[r²SCAN on r²SCAN+rVV10 geometries] TiSi2O6 (amorphous), one triplet O2 molecule, lowest-energy solute site in one amorphous cell, centred 2.97 Å from the nearest atom of the solute-free host, minimum solute–host separation r(O–O) = 2.94 Å (remark: not checked against measurements; a learned potential made the glass; the search can miss sites where the gas takes an electron or reacts): gas insertion energy E_ins (w.r.t. the free gas, negative for binding) = -0.10 eV
[r²SCAN+rVV10] BCl3 on Ge(110) whose top Ge atoms each carry one H, coverage 0.74 × 10¹⁴ cm⁻², molecular state (remark: not checked against measurements): E_ad (negative values indicate attraction to the surface) = -0.28 eV
[BEEF-vdW on rescaled rev-vdW-DF2 geometries] atomic O on the Al/Ru-terminated RuAl(110) surface, 1.3 O atoms/nm², most stable site (remark: the same calculation in rev-vdW-DF2 missed its lab check on pure metals): ΔE_ads for H2O(g) + * → O* + H2(g) (negative if exothermic) = -0.63 eV
[DFT-r2SCAN] elemental silicon (Si) (Fd-3m), ruthenium replacing silicon at the Shockley partial of 30° character, Burgers vector 1/6⟨112⟩, line along ⟨110⟩, glide plane (111), core structure: glide set, with its core atoms paired along the line, one defect per 15.4 Å of line (remark: this method missed its lab check): E_b to the dislocation (E_b > 0 attractive), E_F − E_VBM = 0.14 eV = 0.08 eV, E_b to the dislocation (E_b > 0 attractive), E_F − E_VBM = 0.73 eV = 0.25 eV
[HSE06 on r²SCAN geometries] a-Ga-Zn-O (cation ratio Ga:Zn = 2:1), O atom (bonded to 2 Ga and 2 Zn; 3.86 Å from the defect) at an O vacancy holding one H (charge +1; as H on metal; the missing O was bonded to 2 Ga and 1 Zn; nearest metals Ga at 1.7 Å, Zn at 2.0 Å, Ga at 2.5 Å, Zn at 2.9 Å and Ga at 3.1 Å) (remark: such values missed their lab check; a learned potential made the glass; includes a lasting rearrangement of the glass): nuclear quadrupole coupling constant C_Q of ¹⁷O = 2.97 MHz
[r²SCAN+rVV10] hydroxylated wurtzite ZnO(0001), with 5.6 bridging OH per nm², surface O atom (bonded to H and Zn, and to In of the adsorbate; 0.4 Å above the adsorbate-free surface's top heavy atom) beside the adsorbed product of the step O-H* + O-InMe2* → (O)2InMe* + CH4 (earlier: InMe3 binds at O-H and loses Me as CH4), coverage 0.92 per nm² (remark: the slab has an unscreened polarization field; the product may have lower forms): O–H bond length = 0.96 Å, O–Zn bond length = 2.20 Å, bond length between surface O and adsorbate In = 2.18 Å
[DD-RSH-CAM] zinc-blende CdTe (F-43m), Ir on Cd's site: emission FWHM at room temperature for hole capture in charge state -1 = 0.29 eV
[PW6B95-D3(BJ) on a saddle from the learned potential OrbMol-v2] gas-phase formation of Ru(SiHCl2)Cl3 and HCl from RuCl4 and SiH2Cl2 by silylation (remark: not checked against measurements; DFT didn't confirm this saddle; a ground state's spin is unsure): E(TS) − E(separated reactants), triplet path = 18.3 kJ/mol